Compound & Space group & System & Theory & Remark & Result \\
\hline
monoclinic ZrO2 & P21/c & Sn incorporated on the Zr sublattice, M_tot = 0 μ_B at q = 0, M_tot = 1 μ_B at q = -1 & HSE06 & one charge is never the lowest (negative U); such energies were too low in their lab check & vertical photoionization energy (electron release from charge -1) 1.95 eV \\
Si & - & substitutional C impurity neighboring a substitutional Bi impurity, M_tot = 1 μ_B at q = 0, M_tot = 0 μ_B at q = -1 & DD-r2SCAN & such values missed their lab check & vertical photoionization energy (electron release from charge -1) 0.30 eV; vertical emission energy if radiative (hole capture at charge -1) 0.85 eV; vertical photoionization energy (hole release from charge 0) 1.11 eV \\
HfO2 & Pca21 & W incorporated on the Hf sublattice, M_tot = 1 μ_B at q = -3, M_tot = 0 μ_B at q = -4 & HSE06 & such energies were too low in their lab check & vertical photoionization energy (electron release from charge -4) 1.84 eV; vertical emission energy if radiative (hole capture at charge -4) 4.25 eV \\
HfZrO4 & Pc & Ag incorporated on the Hf sublattice, M_tot = 1 μ_B at q = 0, M_tot = 0 μ_B at q = -1 & r2SCAN & the host also self-traps holes; such energies were too low in their lab check & vertical photoionization energy (hole release from charge 0) 1.43 eV \\
anatase TiO2 & I41/amd & Ni on Ti's site, net spin 2 μB at charge +2 and 1 μB at charge +1 & DD-r2SCAN & the same atoms are lower as another defect; the host also self-traps holes; such values missed their lab check & vertical photoionization energy (hole release from charge +2) 2.02 eV \\